- ZrSe$_{2}$ monolayer on an Os(0001) electrode: r2SCAN+rVV10 with HSE06 band edges (remark: the sheet didn't stay whole; this method failed a lab check: a barrier's change between two contacts, against spectra) Schottky barrier Φ$_{n}$ 0.448 eV, Schottky barrier Φ$_{p}$ 0.594 eV
- interface between Ru(0001) and ScPO$_{4}$(100): r2SCAN+rVV10 with HSE06 band edges Schottky barrier Φ$_{n}$ 2.40 eV
- ZnIrZr$_{2}$ (space group Fm-3m): PBEsol shear modulus μ 22 GPa, Young's modulus 64 GPa
- AlN(10-10) (P6$_{3}$mc)/CaH$_{2}$(001) (Pnma) stack: r2SCAN+rVV10 with HSE06 band edges ΔE$_{v}$ (film relative to the substrate) -0.332 eV, ΔE$_{c}$ (film relative to the substrate) 1.18 eV
- BaTiO$_{3}$/PbSnO$_{3}$ heterojunction grown on BaTiO$_{3}$(001): a dielectric-dependent hybrid+SOC (remark: this method failed a lab check: barrier for electrons) ΔE$_{c}$ (second layer relative to the first layer) 0.205 eV
- P63/mmc AgCoO2(0001) on P63/mmc WSe2(0001): r2SCAN+rVV10 with HSE06 band edges ΔE$_{v}$ (film relative to the substrate) -0.140 eV, ΔE$_{c}$ (film relative to the substrate) 1.24 eV
- KrF$_{2}$(112) (I4/mmm)/CuGaSe$_{2}$(101) (I-42d) interface: r2SCAN+rVV10 ideal work of separation (W$_{sep}$) 1.72 J m⁻², closest atomic contact across the interface 1.76 angstrom, interfacial dipole shift 2.55 eV
- BL VRhTe$_{4}$: r2SCAN+rVV10 perpendicular interlayer spring constant per unit area (k$_{⊥}$) 77.0 GPa/nm, interlayer shear stiffness 22.7 GPa/nm, vdW gap between facing atomic planes 2.68 angstrom
- W(111) (Pm-3n)/Mg(0001) (P6$_{3}$/mmc) interface: r2SCAN+rVV10 ideal work of separation (W$_{sep}$) 3.00 J m⁻², closest atomic contact across the interface 2.74 angstrom, work function difference (film minus the substrate) 0.567 eV
- PbSe(110) (Fm-3m)/InAs(110) (F-43m) stack, lattice match 3: r2SCAN+rVV10 with HSE06 band edges ΔE$_{v}$ (film relative to the substrate) -0.0505 eV, ΔE$_{c}$ (film relative to the substrate) -0.0306 eV
- InGaSb$_{2}$(100) (P-4m2) [zincblende (110)]/ZnSe(110) (F-43m) stack: r2SCAN+rVV10 with HSE06 band edges ΔE$_{v}$ (film relative to the substrate) 1.32 eV, ΔE$_{c}$ (film relative to the substrate) -0.911 eV
- LiCoO2 (10-14) covered by PtSn (10-10): r2SCAN+rVV10 (remark: this method failed a lab check: work of separation) ideal work of separation (W$_{sep}$) 1.14 J m⁻²
- Rb$_{2}$S(111) (Fm-3m)/Ge$_{2}$Sb$_{2}$Te$_{5}$(0001) (P-3m1) interface: r2SCAN+rVV10 ideal work of separation (W$_{sep}$) 0.216 J m⁻², closest atomic contact across the interface 3.55 angstrom, interfacial dipole shift -1.25 eV
- Bi$_{3}$In$_{3}$Tm$_{10}$ (space group P-62m): r2SCAN+rVV10 work of adhesion to Al(001) (r2SCAN+rVV10) 1.93 J m⁻², Al(001) interface energy σ$_{int}$ from r2SCAN+rVV10 0.50 J m⁻², r2SCAN+rVV10 wetting ratio with Al(001) 0.788
- Cu(100) (Fm-3m)/MgSiAs$_{2}$(001) (I-42d) interface: r2SCAN+rVV10 with HSE06 band edges (remark: this method failed a lab check: a barrier's change between two metals on one substrate) Schottky barrier Φ$_{n}$ 1.09 eV, Schottky barrier Φ$_{p}$ 0.667 eV
- NiMnSb(100) (F-43m)/SnF$_{4}$(001) (I4/mmm) interface: r2SCAN+rVV10 closest atomic contact across the interface 1.94 angstrom, interfacial dipole shift -3.11 eV
- Sn$_{2}$InCo$_{3}$ (space group P-6m2): r2SCAN formation energy per atom 0.06 eV atom⁻¹
- ZnMg$_{2}$S$_{3}$ (space group Cc): HSE06 electron Fermi-surface complexity factor calculated with the HSE06 hybrid functional 1, HSE06 electron effective mass along the lightest direction 0.25 mₑ, m$_{e}$* (HSE06, heaviest direction) 0.26 mₑ, smallest HSE06-calculated vertical energy difference between the electron band and the next band near the CB edge 1.24 eV, assured Fermi surface complexity factor for electrons from HSE06 1, assured electron DOS mass m$_{de}$ calculated with the HSE06 hybrid functional 0.25 mₑ
- AgCuInGaTe4 (space group I-4): r2SCAN electronic part of the relative permittivity at the r²SCAN level 11.02
- Sc$_{2}$S$_{3}$(001) (Fddd)/SiC$_{2}$N$_{4}$(110) (Pn-3m) stack: r2SCAN+rVV10 with HSE06 band edges ΔE$_{v}$ (film relative to the substrate) 1.05 eV, ΔE$_{c}$ (film relative to the substrate) -2.58 eV
- a-Al$_{2}$O$_{3}$ covered by PbSc: r2SCAN (remark: a learned potential made the glass; this method failed a lab check: effective work function on HfO₂) effective work function of the metal on the dielectric 3.58 eV
- TaO$_{2}$(110) (P4$_{2}$/mnm)/ZrSiO$_{4}$(110) (I4$_{1}$/amd) interface: r2SCAN+rVV10 with HSE06 band edges (remark: this method failed a lab check: a barrier's change between two metals on one substrate) Schottky barrier Φ$_{n}$ 1.06 eV, Schottky barrier Φ$_{p}$ 5.43 eV
- Ag(100) (Fm-3m)/SrIn$_{2}$O$_{4}$(100) (Pnma) interface: r2SCAN+rVV10 with HSE06 band edges (remark: this method failed a lab check: a barrier's change between two metals on one substrate) Schottky barrier Φ$_{n}$ 1.00 eV, Schottky barrier Φ$_{p}$ 2.49 eV
- Pmmn CrSBr(001) on F-43m InP(110): r2SCAN+rVV10 with HSE06 band edges ΔE$_{v}$ (film relative to the substrate) -1.06 eV, ΔE$_{c}$ (film relative to the substrate) -0.708 eV
- F-43m BAs(111)B on F-43m BeS(111)A, fit 4: r2SCAN+rVV10 ideal work of separation (W$_{sep}$) 2.83 J m⁻², closest atomic contact across the interface 2.10 angstrom
- film of Mn$_{3}$Si on Ge(110): r2SCAN with HSE06 band edges Schottky barrier Φ$_{n}$ 0.431 eV, Schottky barrier Φ$_{p}$ 0.222 eV
- 1L-WTeS/1L-WSe$_{2}$: r2SCAN+rVV10 with HSE06 band edges (remark: this method failed a lab check: barrier for holes) ΔE$_{v}$ (bottom layer relative to the top layer) 0.768 eV
- WS$_{2}$(0001) (P6$_{3}$/mmc)/AgScO$_{2}$(0001) (R-3m) interface: r2SCAN+rVV10 ideal work of separation (W$_{sep}$) 0.971 J m⁻², closest atomic contact across the interface 2.34 angstrom, interfacial dipole shift 0.329 eV
- 1L-WTeSe/1L-MoTe$_{2}$: r2SCAN+rVV10 with HSE06 band edges ΔE$_{c}$ (top layer relative to the bottom layer) -0.153 eV
- Sn(101) (I4$_{1}$/amd)/BaSiO$_{3}$(001) (P2$_{1}$2$_{1}$2$_{1}$) interface, lattice match 2: r2SCAN+rVV10 (remark: this method failed a lab check: work of separation) ideal work of separation (W$_{sep}$) 0.455 J m⁻²
- Zr$_{9}$S$_{2}$(001) (I4$_{1}$/amd)/Ru(0001) (P6$_{3}$/mmc) interface: r2SCAN+rVV10 ideal work of separation (W$_{sep}$) 4.43 J m⁻², closest atomic contact across the interface 2.33 angstrom, work function difference (film minus the substrate) -1.48 eV
- Nb$_{2}$GaC(0001) (P6$_{3}$/mmc)/Nb$_{2}$AlC(0001) (P6$_{3}$/mmc) interface: r2SCAN+rVV10 ideal work of separation (W$_{sep}$) 6.06 J m⁻², closest atomic contact across the interface 3.07 angstrom, work function difference (film minus the substrate) -0.0275 eV